First-principles data

compound & functional & binding of N2 [kJ/mol] & binding of CO2 [kJ/mol] & density [g/cm³] & largest sphere that passes [Å] \\
\hline
Cu on B in CHA-type silica with 4 Ge & PBE-D3 & 67.5 & 37.5 & 2.07 & 3.0 \\